Computed values

Al₂SrGeO₆ (R-3, #148), temperature: 300
functional: Boltzmann equation in PET-MAD, on a structure that the potential relaxed and DFT didn't
mean lattice thermal conductivity at 300 K by the Boltzmann equation in a learned potential: 9.74 W/(m K)
lattice thermal conductivity in its best direction at 300 K by the Boltzmann equation in a learned potential: 11.17 W/(m K)
lattice thermal conductivity in its worst direction at 300 K by the Boltzmann equation in a learned potential: 6.87 W/(m K)
ratio of the best direction's lattice thermal conductivity to the worst's at 300 K by the Boltzmann equation in a learned potential: 1.63
mean lattice thermal conductivity with one isotope of each element at 300 K by the Boltzmann equation in a learned potential: 9.86 W/(m K)
mean width of the phonons, as a share of their frequency, at 300 K by the Boltzmann equation in a learned potential: 1.36 %

ordered Rb₀.₇₅Li₀.₂₅Cl (R-3c, #167)
functional: r²SCAN+rVV10
net moment: 0.00 μB/atom

Rh₂Co (Cm, #8)
functional: r2SCAN meta-GGA
largest atomic moment: 2.25 μB
magnetisation: 0.98 T
size of the spin polarisation at Fermi level: 8 %
lead of parallel spins over the best other order: 35 meV per magnetic atom

ZrHfBa₂O₆ (Fm-3m, #225)
functional: r2SCAN meta-GGA
remark: without LO-TO splitting
top optical phonon: 808 cm-1